Computed values

At the HSE06 at r2SCAN's lattice level, Pt on Si's site next to interstitial H in diamond cubic Si (Fd-3m) (charge 0, Cs symmetry, local vibrational mode: the 3rd highest of 3, a bend or wag of H across its bond to Pt) shows an ω_harm (64-site cell, 1 k-point) of 528 cm^-1.
At the r2SCAN+rVV10 level, the band of the rock of CH3 bonded to N (mixed with the bend of OH bonded to Si; symmetric N-C stretch of CH3 bonded to N; the 6th highest in wavenumber of 6 such; one mode per cell) at the reacting site after the step O-H* + SiMe2(NMe2)2 → O-SiMe(NMe2)2* + CH4 on amorphous SiO2 surface with 4.1 OH groups per nm² (1.5 nm² cell) (remark: such values missed their lab check in r2SCAN+rVV10; one small patch, and a learned potential made the glass; the product may have lower forms) shows a harmonic frequency ω of 963 cm^-1.